We ran r²SCAN with HSE06 band edges on an O vacancy in InY3O6 in R-3, rhombohedral (18f lattice site located at 0.03, 0.21, 0.4) (remark: further charges may be stable) and found that its transition level ε(2+/+) measured from the VBM is 2.78 eV, its transition level ε(2+/+) measured down from the CBM is 2.42 eV, its transition level ε(+/0) measured from the VBM is 3.06 eV and its donor ionization energy (+/0) is 2.14 eV.
When a N vacancy in TiSrN2 in P4/nmm, tetragonal (2a site at (0.75, 0.25, 0)) is calculated with HSE06, the transition level ε(3+/2+) measured from the VBM is 0.57 eV, the transition level ε(3+/2+) measured down from the CBM is 1.39 eV, the transition level ε(2+/+) measured from the VBM is 1.00 eV, the transition level ε(2+/+) measured down from the CBM is 0.96 eV, the transition level ε(+/0) measured from the VBM is 1.96 eV and the donor ionization energy (+/0) is 0.00 eV.
We ran HSE06 on an Y–N defect pair (Y_Ti–N_O) in anatase (titanium dioxide) and found that its transition level ε(+/2-) measured from the VBM is 2.43 eV and its transition level ε(+/2-) measured down from the CBM is 1.22 eV.
When Li replacing Sr in tetragonal strontium zirconate is calculated with HSE06 (remark: further charges may be stable; The perfect crystal gains by a distortion that a defect or a carrier set off in another calculation, so it is probably unstable at 0 K, and these numbers are for the undistorted form), the transition level ε(+/-) measured from the VBM is 0.95 eV and the transition level ε(+/-) measured down from the CBM is 4.28 eV.
We ran HSE06 on Si replacing P in Cd3Ag2P10 in R3m, rhombohedral (3a site at (0, 0, 0.53)) (remark: further charges may be stable) and found that its acceptor ionization energy (0/-) is 0.52 eV and its transition level ε(0/-) measured down from the CBM is 1.00 eV.
When a Ta vacancy in Sn2PtRuTa2 in I-42d, tetragonal is calculated with HSE06, the transition level ε(-/2-) measured from the VBM is 0.68 eV, the transition level ε(-/2-) measured down from the CBM is 0.77 eV, the transition level ε(2-/3-) measured from the VBM is 0.80 eV and the transition level ε(2-/3-) measured down from the CBM is 0.64 eV.
When H at an interstitial site in celestine (strontium sulfate) is calculated with HSE06, the transition level ε(+/-) measured from the VBM is 4.35 eV and the transition level ε(+/-) measured down from the CBM is 3.74 eV.
When Cr replacing Ga in ordered Ga1.75Al0.25O3 in P-1, triclinic (2i site at (0.09, 0.09, 0.7)) is calculated with HSE06, the acceptor ionization energy (0/-) is 4.36 eV and the transition level ε(0/-) measured down from the CBM is 0.02 eV.
When V on Ga's site in BaNdGaO4 in P212121 is calculated with r²SCAN with HSE06 band edges (remark: 4f levels left out), the transition level ε(2+/+) measured from the VBM is 2.76 eV, the transition level ε(2+/+) measured down from the CBM is 2.71 eV, the transition level ε(+/0) measured from the VBM is 3.65 eV, the donor ionization energy (+/0) is 1.83 eV, the transition level ε(0/2-) measured from the VBM is 4.53 eV and the transition level ε(0/2-) measured down from the CBM is 0.95 eV.
We ran r²SCAN+rVV10 with HSE06 band edges on Bi vacancy in Ba4Bi2O in I4mm (site 2a at 0 0 0.53) and found that its transition level ε(2+/+) measured from the VBM is 0.62 eV, its transition level ε(2+/+) measured down from the CBM is 0.45 eV and its donor ionization energy (+/0) is 0.01 eV.
We ran r²SCAN with HSE06 band edges on S replacing F in YCN2F in P21/m, monoclinic and found that its transition level ε(+/0) measured from the VBM is 1.57 eV, its donor ionization energy (+/0) is 2.99 eV, its acceptor ionization energy (0/-) is 1.75 eV and its transition level ε(0/-) measured down from the CBM is 2.81 eV.
When N replacing Se in SnGa4Sb2Se in I-42m, tetragonal is calculated with r²SCAN+rVV10 with HSE06 band edges, the acceptor ionization energy (0/-) is 0.02 eV and the transition level ε(0/-) measured down from the CBM is 0.65 eV.
We ran HSE06 on O replacing As in BaLiAs in P-6m2, hexagonal and found that its transition level ε(+/0) measured from the VBM is 1.22 eV and its donor ionization energy (+/0) is 0.00 eV.
We ran r²SCAN+rVV10 with HSE06 band edges on a N vacancy in CdC4N2H4Cl2 in C2/m, monoclinic and found that its acceptor ionization energy (0/-) is 2.71 eV and its transition level ε(0/-) measured down from the CBM is 1.14 eV.
When a Sb vacancy in ordered Ga0.75Al0.25Sb in P-43m, cubic is calculated with HSE06, the transition level ε(+/-) measured from the VBM is 0.47 eV, the transition level ε(+/-) measured down from the CBM is 0.60 eV, the transition level ε(-/3-) measured from the VBM is 0.79 eV and the transition level ε(-/3-) measured down from the CBM is 0.28 eV.
We ran r²SCAN with HSE06 band edges on Sn replacing Ga in Ga2BaSi2O8 in C2/c, monoclinic (8f lattice site located at 0.08, 0.12, 0.53) (remark: further charges may be stable) and found that its transition level ε(+/-) measured from the VBM is 4.18 eV and its transition level ε(+/-) measured down from the CBM is 1.82 eV.
We ran HSE06 on Sb on Sn's site in BaZn3Sn4O12 in Im-3 and found that its transition level ε(+/0) measured from the VBM is 2.95 eV and its donor ionization energy (+/0) is 0.00 eV.
When a Si vacancy in TiSrSiO5 in C2/c, monoclinic is calculated with HSE06, the transition level ε(4+/3+) measured from the VBM is 1.26 eV, the transition level ε(4+/3+) measured down from the CBM is 3.26 eV, the transition level ε(3+/2+) measured from the VBM is 1.62 eV, the transition level ε(3+/2+) measured down from the CBM is 2.90 eV, the transition level ε(2+/+) measured from the VBM is 1.88 eV and the transition level ε(2+/+) measured down from the CBM is 2.64 eV.
When Dy replacing Cu in AlZn2CuS4 in I-42m, tetragonal is calculated with HSE06 (remark: further charges may be stable; 4f levels left out), the transition level ε(2+/0) measured from the VBM is 2.25 eV, the transition level ε(2+/0) measured down from the CBM is 0.83 eV, the transition level ε(0/2-) measured from the VBM is 3.03 eV and the transition level ε(0/2-) measured down from the CBM is 0.05 eV.
We ran r²SCAN with HSE06 band edges on Eu replacing Ba in BaAl(BO3)F2 (BABF) in P-62c, hexagonal (remark: further charges may be stable) and found that its transition level ε(+/0) measured from the VBM is 2.82 eV, its donor ionization energy (+/0) is 5.48 eV, its transition level ε(0/2-) measured from the VBM is 8.01 eV and its transition level ε(0/2-) measured down from the CBM is 0.29 eV.
We ran HSE06 on Cu on the In site in GaIn2Cu3Se6 in C2, monoclinic (2a site at (0, 0.5, 0)) and found that its transition level ε(-/2-) measured from the VBM is 0.63 eV and its transition level ε(-/2-) measured down from the CBM is 0.32 eV.
We ran PBE0 on a Fe–Cl defect pair (Fe_Ga–Cl_O) in monoclinic gallium oxide and found that its transition level ε(+/0) measured from the VBM is 3.42 eV.
When a Se vacancy in AgLa3SiSe7 in P63, hexagonal (Wyckoff site 6c, atomic coordinates 0.11, 0.59, 0.72) is calculated with HSE06 (remark: further charges may be stable), the transition level ε(2+/0) measured from the VBM is 1.21 eV and the transition level ε(2+/0) measured down from the CBM is 1.15 eV.
We ran HSE06 on Cl replacing O in Sc2Se3O10 in P21/c, monoclinic (4e Wyckoff site, (x, y, z) = (0.23, 0.53, 0.48)) and found that its transition level ε(+/0) measured from the VBM is 2.67 eV, its donor ionization energy (+/0) is 2.99 eV, its acceptor ionization energy (0/-) is 3.51 eV and its transition level ε(0/-) measured down from the CBM is 2.15 eV.
We ran HSE06 on a pair made of a Si vacancy and vanadium replacing Si in 4H-silicon carbide (remark: V_Si–v_Si(0) can rearrange into a lower defect; V_Si–v_Si can rearrange into a lower defect) and found that its acceptor ionization energy (0/-) is 1.55 eV and its transition level ε(0/-) measured down from the CBM is 1.59 eV.
When N replacing Se in ordered Hg0.5Zn0.5Se in I-42d, tetragonal is calculated with r²SCAN+rVV10 with HSE06 band edges, the acceptor ionization energy (0/-) is 0.02 eV and the transition level ε(0/-) measured down from the CBM is 0.98 eV.
We ran r²SCAN with HSE06 band edges on Si replacing Al in ordered In0.75Al0.25P in P-43m, cubic and found that its transition level ε(+/0) measured from the VBM is 1.99 eV and its donor ionization energy (+/0) is 0.02 eV.
We ran r²SCAN with HSE06 band edges on a Mg vacancy in BeMgS2 in I-42d, tetragonal and found that its transition level ε(2+/0) measured from the VBM is 1.02 eV, its transition level ε(2+/0) measured down from the CBM is 3.16 eV, its transition level ε(-/2-) measured from the VBM is 2.11 eV and its transition level ε(-/2-) measured down from the CBM is 2.07 eV.
When an Ag vacancy in CdAg2SiSe3S in Cm, monoclinic is calculated with HSE06, the acceptor ionization energy (0/-) is 0.11 eV and the transition level ε(0/-) measured down from the CBM is 1.41 eV.
When Ba on Cs's site in CsErZnSe3 in Cmcm is calculated with HSE06 (remark: 4f levels left out), the transition level ε(+/-) measured from the VBM is 2.83 eV and the transition level ε(+/-) measured down from the CBM is 0.22 eV.
When Cl replacing O in MgSeO3 (magnesium selenite) in Pnma, orthorhombic (8d site (0.18, 0.08, 0.36)) is calculated with r²SCAN with HSE06 band edges, the transition level ε(+/0) measured from the VBM is 2.92 eV, the donor ionization energy (+/0) is 2.69 eV, the acceptor ionization energy (0/-) is 4.09 eV and the transition level ε(0/-) measured down from the CBM is 1.52 eV.
When In on the Zn site in InZnAsTe in R3m, rhombohedral is calculated with HSE06, the transition level ε(+/0) measured from the VBM is 1.01 eV and the donor ionization energy (+/0) is 0.00 eV.